DFT results

We ran LAK on r²SCAN geometries on an O atom (bonded to 1 Ga and 2 Zn; 2.81 Å from the defect) at interstitial H (charge -1; as H on metal; nearest metals Zn at 1.6 Å, Ga at 1.8 Å, Zn at 2.9 Å, Ga at 3.0 Å and Ga at 3.3 Å) in amorphous In-Ga-Zn-O (In:Ga:Zn = 1:1:2) (remark: such values missed their lab check; a learned potential made the glass; usually not the lowest form at this charge; includes a lasting rearrangement of the glass) and found that its C_Q (e²qQ/h) of ¹⁷O is 3.91 MHz. When an O atom (bonded to 1 In and 3 Zn; 3.82 Å from the defect) at an O vacancy holding one H (charge -1; as H on metal; the missing O was bonded to 2 In and 2 Zn; nearest metals Zn at 1.8 Å, In at 1.9 Å, In at 1.9 Å, Zn at 2.5 Å and Zn at 3.1 Å) in amorphous In-Ga-Zn oxide (In:Ga:Zn = 5:1:6) is calculated with r2SCAN (remark: such values missed their lab check; a learned potential made the glass; the structure isn't a minimum in HSE06; metals trap two of the electrons, and in HSE06 such forms are almost never as stable as charge +1; the sign means little, as η is near 1), the C_Q (e²qQ/h) of ¹⁷O is -0.92 MHz and the asymmetry parameter of the nuclear quadrupole interaction is 0.98. We ran HSE06 on r²SCAN geometries on an O atom (bonded to 2 In and 1 Zn; 2.90 Å from the defect) at an O vacancy holding one H (charge -1; as H on metal; the missing O was bonded to 3 In; nearest metals In at 1.7 Å, In at 1.8 Å, In at 2.2 Å, Zn at 3.1 Å and In at 3.2 Å) in a-InGaZnO4 (remark: such values missed their lab check; a learned potential made the glass; it may ionize in a larger cell; metals trap two of the electrons, and in HSE06 such forms are almost never as stable as charge +1) and found that its C_Q (e²qQ/h) of ¹⁷O is 3.89 MHz. When an O atom (bonded to 1 In and 2 Ga; 3.36 Å from the defect) at interstitial H (charge +1; as a hydroxyl; nearest metals Ga at 2.5 Å, In at 2.6 Å, In at 2.9 Å, Ga at 3.1 Å and Ga at 3.2 Å) in amorphous In-Ga oxide (In:Ga = 1:1) is calculated with r2SCAN (remark: such values missed their lab check; a learned potential made the glass), the C_Q (e²qQ/h) of ¹⁷O is 4.38 MHz and the asymmetry parameter of the nuclear quadrupole interaction is 0.22. When an O atom (bonded to 1 In, 1 Ga and 1 Zn; 2.77 Å from the defect) at interstitial H (charge +1; as a hydroxyl; nearest metals Ga at 2.3 Å, Zn at 2.3 Å, Ga at 2.4 Å, Ga at 2.5 Å and In at 2.8 Å) in amorphous In-Ga-Zn oxide (In:Ga:Zn = 1:4:1) is calculated with HSE06 on r²SCAN geometries (remark: such values missed their lab check; a learned potential made the glass), the C_Q (e²qQ/h) of ¹⁷O is 5.67 MHz. When an O atom (bonded to 1 Ga and 2 Zn; 3.86 Å from the defect) at interstitial H (charge -1; as H on metal; nearest metals Ga at 1.6 Å, In at 1.9 Å, Zn at 2.7 Å, Zn at 3.0 Å and Ga at 3.2 Å) in amorphous In-Ga-Zn-O (In:Ga:Zn = 2:1:3) is calculated with LAK on r²SCAN geometries (remark: such values missed their lab check; a learned potential made the glass; usually not the lowest form at this charge), the C_Q (e²qQ/h) of ¹⁷O is 3.31 MHz. When an O atom (bonded to 3 In and 1 Ga at 1.85 to 2.52 Å) in amorphous In-Ga oxide (In:Ga = 3:1) (defect-free, quenched sample 7) is calculated with LAK on r²SCAN geometries (remark: such values missed their lab check; a learned potential made the glass; the sign means little, as η is near 1), the C_Q (e²qQ/h) of ¹⁷O is 3.03 MHz. We ran r2SCAN on an O atom (bonded to 2 In and 2 Ga; 3.97 Å from the defect) at an O vacancy holding one H (charge -1; as H on metal; the missing O was bonded to 2 In and 1 Ga; nearest metals Ga at 1.9 Å, In at 2.1 Å, In at 2.3 Å, In at 3.2 Å and Ga at 3.3 Å) in amorphous oxide of In and Ga in the atomic ratio 2:1 (remark: such values missed their lab check; a learned potential made the glass; metals trap two of the electrons, and in HSE06 such forms are almost never as stable as charge +1) and found that its C_Q (e²qQ/h) of ¹⁷O is -1.94 MHz and its asymmetry parameter of the nuclear quadrupole interaction is 0.62.